First-principles data

CdAg2GeSe2Te2 (space group C2, #5), [010] axis strained uniaxially by -1%
functional: r2SCAN
lowest optical phonon at the zone centre (negative if imaginary): 28.00 cm⁻¹

BiSbAlS4Br (space group Cm, #8), biaxial ε_∥ = -0.8%, (001) plane
functional: r2SCAN+D3(BJ)
longest distance from Al to its first shell of neighbours: 2.492 Å
strain normal to the (001) plane: 0.934 %

PdKRbBr4 (space group Pmmm, #47), pressurized to 3 GPa
functional: PBEsol
volume: 29.4 Å³/atom

BiRuTa (space group F-43m, #216)
functional: HSE06
computed smallest direct gap: 1.538 eV

HfTaCd (space group P4/nmm)
functional: LDA
volume: 18.9 Å³/atom

Al4PAs3 (space group Amm2, #38), pressurized to 6 GPa
functional: LAK
volume: 21.3 Å³/atom

ZnCd5Se2Te4 (space group P3m1, #156)
functional: r2SCAN
volume: 31.9 Å³/atom

Ru4CaSrP4 (space group Cmmm, #65)
functional: PET-OMAD-S (machine-learned potential)
bulk modulus: 81 GPa

YCaSbS (space group R3m, #160)
functional: PBEsol
volume: 25.6 Å³/atom

RhRb3F6 (space group R-3, #148)
functional: TASK
remark: doubtful
mean electron mass: 4.88 m_e

Si7C (space group Amm2, #38), biaxial ε_∥ = -2%, (010) plane
functional: r2SCAN
volume: 16.9 Å³/atom

Pt5Ba (space group P6/mmm, #191)
functional: r2SCAN
Drude plasma energy (mean over directions): 4.319 eV
Drude plasma energy (in the basal plane): 3.998 eV
Drude plasma energy (along c): 4.899 eV
resistivity times mean free path, ρλ (mean over directions): 14.40 10⁻¹⁶ Ω m²
resistivity times mean free path, ρλ (in the basal plane): 17.18 10⁻¹⁶ Ω m²
resistivity times mean free path, ρλ (along c): 10.88 10⁻¹⁶ Ω m²

CuPdRhTi (space group Pmmm, #47)
functional: LDA
density of states within about 0.2 eV of the Fermi level: 0.234 states/eV per atom
mean Fermi velocity: 3.529 10⁵ m/s

Ru2LaSi2N (space group I4/mmm, #139), [110] axis strained uniaxially by -3%
functional: optB88-vdW
volume: 16.1 Å³/atom

Al2TeSe4 (space group I4/m, #87)
functional: SOGGA
volume: 24.3 Å³/atom

CsC2O2 (space group C2/m), +1.2% uniaxial strain along [010]
functional: r2SCAN
computed band gap: 3.06 eV

GeSi7 (space group P-4m2), -4.5% uniaxial strain along [001], other dimensions held
functional: HSE06
computed smallest direct gap: 0.696 eV

Cd2Ir (space group Fm-3m, #225)
functional: vdW-DF-C09
remark: without LO-TO splitting
top optical phonon: 158 cm-1

AuNiPt8 (space group P4/m, #83)
functional: SCAN
remark: doubtful
net moment: 0.21 μB/atom

NiMnTe4 (space group P2/m, #10)
functional: PBEsol+DMFT
largest lasting moment of a d shell in the paramagnet: 3.335 μB
largest instantaneous moment of a d shell: 3.530 μB

L12 AlPt3
functional: rSCAN
volume: 14.8 Å³/atom

ZnCdMgTe3 (space group R3m, #160)
functional: HSEsol
mean electron mass: 0.14 m_e

AlAuV4C2 (space group P-6m2, #187)
functional: WC
computed band gap: 0.00 eV

Hf3O (space group R-3c, #167)
functional: r2SCAN+SOC
volume: 17.1 Å³/atom